Relaxed structures from a DFT study of an ordered monolayer of the thiol C4H10S (R-SH → RS* + ½ H2, R = butyl) on bare Re(0001)

They can include metastable forms, forms that only their symmetry keeps from distorting, and reference structures, such as a clean host or a free molecule. Many lattices were held, and may come from another functional. Learned potentials proposed many of the starting structures, and made any amorphous part.

A slab (4 C, 9 H, 12 Re and 1 S atoms), relaxed in rev-vdW-DF2 with the first 6 atoms held:
26
Lattice="0 4.7658 0 -4.1273 -2.3829 0 0 0 30" pbc="T T F"
Re -1.376 -0.794 1
Re -2.752 1.589 1
Re 0 1.589 1
Re -2.752 -1.589 3.226
Re -1.376 0.794 3.226
Re 0 3.177 3.226
Re -2.763 1.591 5.514
Re -0.007 1.597 5.512
Re -1.399 -0.781 5.58
Re -4.104 0.783 7.615
Re -1.369 0.819 7.693
Re -2.77 3.162 7.695
S -1.518 -0.71 9.56
H -3.368 0.304 10.733
C -2.435 -0.16 11.092
H -1.373 1.695 11.324
H -2.676 -1.087 11.639
C -1.596 0.793 11.924
H -0.621 0.326 12.152
H -3.255 1.667 13.001
C -2.293 1.176 13.233
H -1.172 3.017 13.576
H -2.549 0.26 13.794
C -1.444 2.092 14.112
H -0.504 1.594 14.405
H -1.974 2.377 15.035

A slab (4 C, 9 H, 12 Re and 1 S atoms), relaxed in rev-vdW-DF2 with the first 6 atoms held:
26
Lattice="0 4.7658 0 -4.1273 -2.3829 0 0 0 30" pbc="T T F"
Re -1.376 -0.794 1
Re -2.752 1.589 1
Re 0 1.589 1
Re -2.752 -1.589 3.226
Re -1.376 0.794 3.226
Re 0 3.177 3.226
Re -1.382 -0.786 5.526
Re -2.756 1.597 5.525
Re -0.006 1.581 5.569
Re -0.005 3.185 7.603
Re -1.422 0.805 7.697
Re -2.719 3.183 7.695
S 0 1.081 9.63
H -0.027 3.511 10.207
C -4.059 0.178 10.756
H -3.04 0.139 11.182
H -1.998 2.662 11.361
C -1.016 2.436 11.818
H -1.076 1.388 12.163
H -0.7 -0.379 12.691
C -0.76 3.338 13.027
H -3.895 0.719 13.453
H -2.836 -1.359 13.699
C -1.833 3.191 14.105
H -1.854 2.162 14.502
H -1.655 -0.893 14.95

A slab (4 C, 9 H, 12 Re and 1 S atoms), relaxed in rev-vdW-DF2 with the first 6 atoms held:
26
Lattice="0 4.7658 0 -4.1273 -2.3829 0 0 0 30" pbc="T T F"
Re -1.376 -0.794 1
Re -2.752 1.589 1
Re 0 1.589 1
Re -2.752 -1.589 3.226
Re -1.376 0.794 3.226
Re 0 3.177 3.226
Re -1.384 -0.776 5.527
Re -0.006 1.606 5.527
Re -2.759 1.584 5.564
Re -2.759 -1.552 7.598
Re -1.379 0.783 7.694
Re -0.012 3.169 7.696
S -2.759 0.549 9.681
H -1.87 3.184 10.51
H -3.668 -1.552 10.56
C -2.753 -0.973 10.769
C -2.701 -0.497 12.216
H -1.802 0.134 12.36
H -3.571 0.157 12.418
H -1.811 2.466 13.015
H -3.574 2.481 13.069
C -2.681 3.116 13.221
C -2.634 -1.155 14.667
H -1.736 -0.54 14.845
H -3.514 -0.532 14.9
H -2.615 2.774 15.383

A slab (8 C, 18 H, 28 Re and 2 S atoms), relaxed in rev-vdW-DF2 with the first 14 atoms held:
56
Lattice="-6.8788 -7.1486 0 4.1273 -2.3829 0 0 0 30" pbc="T T F"
Re -2.752 -7.943 1
Re -4.127 -5.56 1
Re -1.376 -5.56 1
Re -2.752 -3.177 1
Re 0 -3.177 1
Re 2.751 -3.177 1
Re 1.376 -0.794 1
Re -5.503 -6.354 3.226
Re -2.751 -6.354 3.226
Re 0 -6.354 3.226
Re -1.376 -3.971 3.226
Re 1.376 -3.971 3.226
Re 0 -1.589 3.226
Re 2.752 -1.589 3.226
Re -2.769 -7.932 5.505
Re -1.386 -5.555 5.527
Re -2.764 -3.171 5.514
Re -0.016 -3.174 5.524
Re 1.361 -0.787 5.495
Re -4.14 -5.551 5.595
Re 2.736 -3.178 5.585
Re -4.155 -8.704 7.634
Re -1.37 -3.966 7.603
Re -5.546 -6.354 7.658
Re -2.743 -6.359 7.674
Re -0.007 -6.281 7.728
Re 1.309 -4.007 7.726
Re 0.01 -1.584 7.677
S -4.162 -5.582 9.437
S 2.757 -3.178 9.452
H -0.307 -3.162 10.741
H -2.053 -3.335 10.884
C 2.794 -3.723 11.239
C -4.331 -5.576 11.285
C -1.177 -2.843 11.35
H -5.132 -7.569 11.478
H -3.371 -7.496 11.494
H -1.164 -7.456 11.482
H -3.514 -4.941 11.66
H 1.862 -3.351 11.693
H -0.48 -0.801 11.684
C -4.278 -6.98 11.863
H 0.151 -5.076 12.295
H -1.579 -5.382 12.5
C -0.999 -3.301 12.801
C -0.731 -4.801 12.895
H -0.157 -2.746 13.256
C -4.284 -6.95 13.396
H -1.891 -3.035 13.396
H -3.375 -8.912 13.701
H -5.174 -6.396 13.748
H 1.727 -1.776 13.724
H -3.41 -6.372 13.75
H -0.555 -5.124 13.935
C -4.264 -8.344 14.022
H -4.25 -8.292 15.122

A slab (8 C, 18 H, 28 Re and 2 S atoms), relaxed in rev-vdW-DF2 with the first 14 atoms held:
56
Lattice="-6.8788 -7.1486 0 4.1273 -2.3829 0 0 0 30" pbc="T T F"
Re -2.752 -7.943 1
Re -4.127 -5.56 1
Re -1.376 -5.56 1
Re -2.752 -3.177 1
Re 0 -3.177 1
Re 2.751 -3.177 1
Re 1.376 -0.794 1
Re -5.503 -6.354 3.226
Re -2.751 -6.354 3.226
Re 0 -6.354 3.226
Re -1.376 -3.971 3.226
Re 1.376 -3.971 3.226
Re 0 -1.589 3.226
Re 2.752 -1.589 3.226
Re -4.142 -5.553 5.503
Re -1.397 -5.551 5.514
Re -0.019 -3.178 5.545
Re 2.728 -3.172 5.527
Re 1.354 -0.783 5.522
Re -2.772 -7.945 5.58
Re -2.755 -3.164 5.572
Re -2.804 -6.315 7.632
Re -0.042 -6.322 7.587
Re 0.022 -1.592 7.596
Re -5.498 -6.346 7.671
Re -1.392 -3.982 7.716
Re 1.378 -3.906 7.73
Re 2.692 -1.622 7.71
S -2.745 -8.089 9.522
S -2.193 -2.823 9.701
H -0.31 -6.301 9.798
C 0.463 -5.989 10.544
H 0.174 -0.657 10.664
H -2.702 -5.513 10.787
C -2.831 -9.183 11.038
H 1.922 -2.33 11.007
H -0.003 -5.171 11.122
C -3.275 -4.797 11.405
H -6.147 -6.445 11.698
H -4.204 -5.331 11.691
C 2.699 -2.008 11.727
H -4.427 -8.125 12.041
H -1.555 -3.929 12.383
H -1.117 -1.565 12.609
C -2.493 -4.44 12.667
H -1.595 -6.41 12.939
H 0.575 -3.386 12.946
C 2.704 -2.941 12.943
H -3.07 -3.711 13.265
C -2.183 -5.675 13.514
C 1.35 -3.024 13.642
H 3.475 -2.603 13.661
H -3.113 -6.174 13.837
H 1.029 -2.038 14.014
H -1.61 -5.416 14.418
H 1.383 -3.714 14.5

A slab (8 C, 18 H, 28 Re and 2 S atoms), relaxed in rev-vdW-DF2 with the first 14 atoms held:
56
Lattice="-6.8788 2.3829 0 -5.503 -4.7658 0 0 0 30" pbc="T T F"
Re -8.255 -3.177 1
Re -5.503 -3.177 1
Re -9.63 -0.794 1
Re -6.879 -0.794 1
Re -4.127 -0.794 1
Re -1.376 -0.794 1
Re -5.503 1.589 1
Re -6.879 -3.972 3.226
Re -11.006 -1.589 3.226
Re -8.255 -1.589 3.226
Re -5.503 -1.589 3.226
Re -2.752 -1.589 3.226
Re -6.879 0.794 3.226
Re -4.127 0.794 3.226
Re -8.259 -3.197 5.491
Re -9.637 -0.798 5.504
Re -6.865 -0.794 5.507
Re -5.501 -3.194 5.561
Re -4.123 -0.81 5.588
Re -1.368 -0.797 5.556
Re -5.505 1.588 5.556
Re -8.266 -1.603 7.569
Re -6.853 -3.957 7.682
Re -2.736 -1.652 7.69
Re -10.988 -1.619 7.692
Re -5.566 -1.573 7.681
Re -6.913 0.778 7.67
Re -4.072 0.833 7.668
S -4.117 -0.786 9.441
S -5.497 -4.73 9.547
H -7.914 -3.25 10.454
H -6.583 -2.116 10.476
C -7.059 -2.917 11.073
C -6.085 -4.071 11.225
C -4.03 -0.865 11.303
H -9.428 -1.55 11.518
H -2.969 -0.703 11.549
H -8.1 -0.392 11.518
H -4.292 -1.903 11.561
H -5.979 -0.003 11.624
H -4.662 1.167 11.617
H -1.024 -0.183 11.725
H -5.166 -3.799 11.769
C -4.94 0.155 11.962
C -8.57 -1.193 12.115
C -7.58 -2.33 12.387
H -8.066 -3.118 12.988
H -6.739 -1.962 13
H -8.954 -0.752 13.05
C -4.867 0.085 13.492
H -5.146 -0.93 13.83
H -3.822 0.23 13.82
H -10.984 -2.622 13.869
H -6.822 0.973 13.877
C -5.768 1.12 14.165
H -5.707 1.058 15.262

A slab (4 C, 9 H, 16 Re and 1 S atoms), relaxed in rev-vdW-DF2 with the first 8 atoms held:
30
Lattice="2.7515 4.7658 0 -5.503 0 0 0 0 30" pbc="T T F"
Re -2.751 1.589 1
Re 0 1.589 1
Re -1.376 3.971 1
Re 1.376 3.971 1
Re -4.127 0.794 3.226
Re -1.376 0.794 3.226
Re -2.751 3.177 3.226
Re 0 3.177 3.226
Re -2.75 1.586 5.52
Re 0.003 1.59 5.531
Re 1.374 3.976 5.52
Re -1.38 3.969 5.573
Re -1.375 0.795 7.6
Re -4.133 0.837 7.682
Re -2.801 3.147 7.691
Re 0.037 3.154 7.684
S -1.384 3.958 9.445
H -2.023 1.418 10.712
H -3.079 3.702 11.106
C -1.993 3.525 11.155
C -1.658 2.089 11.515
H -0.559 1.963 11.554
H -1.528 4.253 11.841
H 0.636 4.301 12.528
H -3.39 1.744 12.766
C -2.288 1.687 12.855
C -1.871 0.285 13.3
H -0.783 0.235 13.472
H -2.006 2.42 13.633
H 0.378 4.753 14.233

A slab (4 C, 9 H, 16 Re and 1 S atoms), relaxed in rev-vdW-DF2 with the first 8 atoms held:
30
Lattice="-2.7515 -4.7658 0 4.1273 -2.3829 0 0 0 30" pbc="T T F"
Re 1.376 -5.56 1
Re 0 -3.177 1
Re 2.751 -3.177 1
Re 1.376 -0.794 1
Re -1.376 -3.971 3.226
Re 1.376 -3.971 3.226
Re 0 -1.589 3.226
Re 2.752 -1.589 3.226
Re -0.013 -3.166 5.519
Re 2.732 -3.165 5.514
Re 1.359 -0.785 5.52
Re 1.361 -5.553 5.588
Re -0.003 -1.58 7.595
Re -1.372 -3.97 7.672
Re 1.357 -3.905 7.697
Re 2.687 -1.607 7.707
S 1.382 -5.575 9.439
H 1.043 -0.737 10.802
C 1.638 -5.929 11.248
H 3.468 -3.112 11.278
H -1.54 -3.042 11.49
C 0.324 -0.276 11.508
H 0.811 -5.432 11.783
H 1.401 -2.619 12.484
C 0.739 -0.592 12.951
H -1.018 -4.915 13.144
H -0.227 -2.531 13.194
C 0.783 -2.094 13.233
H 0.047 -0.1 13.659
H 1.196 -2.308 14.23

A slab (4 C, 9 H, 16 Re and 1 S atoms), relaxed in rev-vdW-DF2 with the first 8 atoms held:
30
Lattice="2.7515 4.7658 0 -5.503 0 0 0 0 30" pbc="T T F"
Re -2.751 1.589 1
Re 0 1.589 1
Re -1.376 3.971 1
Re 1.376 3.971 1
Re -4.127 0.794 3.226
Re -1.376 0.794 3.226
Re -2.751 3.177 3.226
Re 0 3.177 3.226
Re -2.757 1.587 5.529
Re -0.004 1.587 5.517
Re 1.371 3.968 5.529
Re -1.368 3.976 5.567
Re -1.384 0.789 7.6
Re -2.778 3.16 7.638
Re -4.142 0.837 7.702
Re 0.032 3.146 7.702
S -1.246 4.044 9.532
H -2.458 0.715 10.672
H 1.289 3.143 10.679
C -0.254 4.594 11.033
C 0.687 3.514 11.532
H -3.746 0.14 11.786
H 0.111 2.649 11.915
H -0.592 0.166 12.213
H -2.284 2.624 12.253
C 1.621 4.055 12.622
C -2.879 3.006 13.099
H 1.026 4.428 13.477
H -3.394 2.145 13.558
H -2.181 3.416 13.848
